Formula	Case	Method	Remark	Energy of the transition state less that on the clean surface, both relative to the gas [eV]
reaction SiH3CH3* → CH3* + SiH3* on Si-terminated MnP-type RhSi(011) (axes b < a < c) precovered with 4.4 CH2CHCH2 per nm²	supercell area of 1.58 nm²	rev-vdW-DF2	this method missed its lab check on clean surfaces' barriers; the barrier may be too high, as the path starts above the reactants' lowest state; the layer rearranges into a higher form than its reference, and a lower one may exist; it binds differently on the clean surface	2.47
reaction Ir(C2H4)2(acac)* → Ir(CH3C(O)CC(CH3)O)(C2H4)2* + H* on Ir(211) precovered with 2.2 Si per nm²	1.82 nm² cell, acac: acetylacetonate	RPBE//rev-vdW-DF2	the clean surface's value is doubtful; it binds differently on the clean surface	0.05
SiCl₄(ads) → SiCl₃(ads) + Cl(ads) on C54 TiSi₂(111) (Si termination, C₆H₆ precoverage 1.7 nm⁻²)	supercell area of 1.82 nm²	r2SCAN+rVV10//rev-vdW-DF2	the same calculation in rev-vdW-DF2 missed its lab check on clean surfaces' barriers; the clean surface's cell may differ in width	-0.19
Si₃H₈* → SiH₃SiH₂SiH₂* + H* on CoSi₂(111), Si-terminated, 0.7 iPr-DAD nm⁻² precoverage	1.49 nm² cell, iPr-dad: 1,4-diisopropyl-1,4-diazabutadiene	optB88-vdW//rev-vdW-DF2	the same calculation in rev-vdW-DF2 missed its lab check on clean surfaces' barriers; the clean surface's cell may differ in width; the clean surface's value is doubtful	0.05